DFT results

Compound; Space group; System; Functional; Remark; Result; experimental value
one Fe atom on free-standing monolayer 1H-MoTe2 with O in place of one Te of the upper face; -; at its deepest site; r2SCAN+rVV10; -; "height above the mid-plane of the sheet 0.85 angstrom; QTAIM charge of Fe 0.52 e; Hirshfeld-partitioned spin magnetization on Fe 2.51 Bohr magnetons; net spin magnetization 2 Bohr magnetons; shortest Fe-O distance 1.86 angstrom; shortest Fe-Mo distance 2.29 angstrom"; -
AlH3* on W(110); -; -; detailed balance with unit sticking on optB88-vdW//rev-vdW-DF2; the same calculation in rev-vdW-DF2 missed its lab check on binding energies; "lg(k_des/s⁻¹) at T = 200 °C -18.8; lg(k_des/s⁻¹) at T = 300 °C -12.8; lg(k_des/s⁻¹) at T = 400 °C -8.6"; -
amorphous indium gallium zinc oxide with an atomic ratio of In:Ga:Zn = 3:1:1; -; O vacancy (charge +1); LAK on r2SCAN geometries; "not checked against measurements; a learned potential made the glass; such forms are almost never the stable ones; most sites may ionize in a larger cell; some sites aren't minima in HSE06"; "site-averaged root-mean-square width of the overall ESR hyperfine envelope from In, Ga and H nuclei (19 sites) 243.5 mT; rms width of the whole ESR spectrum from In, Ga and H hyperfine splittings (smallest of 19 sites) 79.1 mT; greatest overall electron spin resonance rms line width due to In, Ga and H hyperfine structure among 19 sites 698.8 mT; 1σ spread of ΔB_rms for the full ESR pattern from In, Ga and H hyperfine splittings (19 sites) 141.9 mT"; -
non-crystalline In-Zn oxide of metal composition In:Zn = 1:5; -; "O atom (bonded to 1 In and 3 Zn; 3.41 Å from the defect) at interstitial H (charge +1; as a hydroxyl; nearest metals Zn at 2.5 Å, Zn at 2.5 Å, Zn at 2.5 Å, Zn at 2.6 Å and Zn at 2.7 Å)"; LAK on r2SCAN geometries; "such values missed their lab check; a learned potential made the glass"; oxygen-17 quadrupolar coupling C_Q -2.42 MHz; -
amorphous InGaZnO4; -; "O atom (bonded to 1 In and 2 Zn; 3.27 Å from the defect) at interstitial H (charge -1; as a hydroxyl; nearest metals Zn at 2.4 Å, Zn at 2.4 Å, Zn at 2.5 Å, In at 2.7 Å and Ga at 2.8 Å)"; HSE06 on r2SCAN geometries; "such values missed their lab check; a learned potential made the glass; metals trap two of the electrons, and in HSE06 such forms are almost never as stable as charge +1; includes a lasting rearrangement of the glass"; oxygen-17 quadrupolar coupling C_Q 5.45 MHz; -
cyclo[CH2CH2CH2CHCH]* → cyclo[CH2CH2CHCHCH]* + H* on Al/Sc-terminated Al3Sc(111); -; -; harmonic transition-state theory on RPBE//rev-vdW-DF2; the reactant is unbound in this method, so this means little; "log10 k_fwd (s⁻¹) at 200 °C 7.2; log10 k_fwd (s⁻¹) at 300 °C 8.3; log10 k_fwd (s⁻¹) at 400 °C 9.1"; -
gaseous AlCl(SH)⁻; -; singlet, anion of: chloro(sulfanyl)aluminium; ωB97X-D3(BJ); -; ZPE correction 0.282 eV; -
α-cristobalite SiO2(101) with 4.9 single silanols per nm²; -; "N atom (in C16H36MgN4; bonded to H and 2 C; donating an H bond to O; one of 2 alike) of reacted bis(N,N'-diisopropylacetamidinato)magnesium (turned into C16H36MgN4 (with H2 from the slab, on O)), coverage 0.61 per nm²"; r2SCAN on r2SCAN+rVV10 geometries; other products may be lower; "Bader charge on N in the ground state -1.36 e; q_Bader(N) with the core hole (hole charge included) -1.26 e; screening electrons gained by the adsorbate with the core hole (Bader count, which overstates charge transfer) 0.09; spread of the N 1s initial-state shifts across like atoms (highest minus lowest) 0.33 eV"; -
the reaction Al(CH3)2Br* → Al(CH3)2* + Br* on Al-terminated Al3Ti(110); -; -; RPBE//rev-vdW-DF2; "only an estimate, as no saddle converged; the top lies below the separated reactants or products"; apparent activation energy relative to the gas-phase reactant -0.37 eV; -
the gas-phase reaction CH3C(O)OH + cyclo[OSiH2OSiH2] → CH3C(O)OSiH2OSiH2OH; -; "second reactant: a molecular model of a siloxane ring of two Si; surface modeled: silica"; PW6B95-D3(BJ)//ωB97X-D3(BJ); not checked against measurements; activation enthalpy ΔH‡ at 298 K for the singlet pathway from isolated reactants -30.1 kJ mol⁻¹; -
zinc-blende ZnSe; F-43m; Na on Zn's site, with the pure elements as reservoirs; rev-vdW-DF2 with HSE06 band edges; not checked against measurements; "E_form (EF at midgap) 0.49 eV; stable charge state q at midgap EF -1 e"; -
TlMo3Te3; P63/m; -; r²SCAN; without dispersion, so weakly bound layers or chains may lie too far apart; "cell parameter a 9.703 angstrom; unit cell dimension c 4.593 angstrom"; a = 9.434 Å
o-hafnium(IV) oxide; Pca21; Ti dopant on a Hf site (TiHf), net spin 1 μB at charge -1 and 2 μB at charge -2; DD-r2SCAN; such values missed their lab check; photoluminescence linewidth at 0 K for recombination of a valence-band hole with the defect in charge state -2 0.58 eV; -
aluminum(III) oxide; R-3c; corundum-type structure, in uniaxial strain normal to (11-20), lateral lattice held; r²SCAN; past the first instability in r2SCAN; "in-plane normal stress component parallel to [1-100] at the stress maximum (positive if tensile) 15.4 GPa; normal stress σ acting in the plane at 90° to [1-100], at the highest point of the stress-strain curve (σ > 0 in tension) 8.69 GPa; shortest Al–O bond length at peak stress among bonds present in the unstrained crystal 1.86 angstrom; maximum Al–O bond length at peak stress (bonds as defined in the unstrained crystal) 2.20 angstrom"; -
the gas-phase dissociative electron attachment e⁻ + MgF2 → MgF⁻ + F; -; -; PBE0-D3(BJ)//ωB97X-D3(BJ); not checked against measurements; thermodynamic energy threshold E_thr at 0 K 4.41 eV; -
monoclinic zirconium(IV) oxide; -; Cl dopant on an O site (ClO), charge 0, spin 1/2, on the O site with 3 Zr at a mean 2.09 Å, about C1 symmetry, nucleus: Zr with 7 O at 2.06 to 2.30 Å, 3.3 Å from the atom with the most spin; PBEsol on HSE06 geometries; -; atomic spin population (Voronoi partitioning) 0.028 electrons; -